With rev-vdW-DF2//r2SCAN+rVV10, we obtain for the removal of one surface atom as NF3(g) on initially bare ZrN(100), after replacing 7.2 N per nm² by 3 F each (0.84 nm² cell) (remark: not checked against measurements; a rebuilt layer, which a real surface needn't reach; an upper bound) a removal energy (at the easiest site found, with any ligands taken from the surface) of 17.51 eV.
Calculations on the removal of one surface atom as GeH4(g) on initially bare Si0.5Ge0.5(100), with buckled dimers (p(2×2)), after adsorbing 13.1 H per nm² (1.23 nm² cell) with HSE06//r2SCAN+rVV10 (remark: not checked against measurements; a rebuilt layer, which a real surface needn't reach; an upper bound; one random arrangement of the alloy) yield a removal energy (at the easiest site found, with any ligands taken from the surface) of 0.46 eV.
Calculations on the removal of one surface atom as CF4(g) on clean 4H-SiC(11-20) after uptake of 14.9 HF/nm² (1.07 nm² cell) with HSE06//r2SCAN+rVV10 (remark: not checked against measurements; a rebuilt layer, which a real surface needn't reach; an upper bound) yield a removal energy (at the easiest site found, with any ligands taken from the surface) of 10.67 eV.
With rev-vdW-DF2//r2SCAN+rVV10, we obtain for the removal of one surface atom as NH3(g) on β-Si3N4(0001) surface with OH and NH densities of 6.0 and 6.0 per nm², after 0.7 HCl per nm² were adsorbed (1.50 nm² cell) (remark: not checked against measurements; an upper bound; the starting surface has a lower form) a removal energy (at the easiest site found, with any ligands taken from the surface) of 4.24 eV.